DFT results

Si$_{3}$Ge:In (P-4m2, [In] = 1.9×10²⁰ cm⁻³, 0.521% of Si sites), ordered alloy, periodic array of neutral dopants, site beside 2 Si and 2 Ge, at the undoped r2SCAN lattice, site symmetry mm2, no spin-orbit coupling
functional: DFT (r2SCAN)
remark: not checked against measurements; another form is close in energy, and other methods may prefer it
Fermi level below the valence band edge (undoped host with as many holes in rigid bands): 0.124 eV
density of states at the Fermi level (undoped host with as many holes in rigid bands): 2.6e+21 per eV per cm³

InP (F-43m) with Ca on 3.12% of the In sites (6.1×10²⁰ cm⁻³), periodic array of neutral dopants, at the undoped r2SCAN+rVV10 lattice, no spin-orbit coupling
functional: HSE06 on r2SCAN geometries
remark: not checked against measurements
Fermi level below the valence band edge: 0.160 eV
Fermi level below the conduction band edge: 1.599 eV